DFT results

Q: What does r2SCAN give for a (10-11)-oriented surface of ScInO (space group R-3m, #166) (5.9 Å slab)?
A: The surface energy is 0.8 J/m².

Task: estimate the PET-OMat-S (machine-learned potential) result for a (10-11)-oriented surface of Pt2Sn3 (space group R-3c, #167) (5.6 Å slab).
Answer: surface energy 0.6 J/m²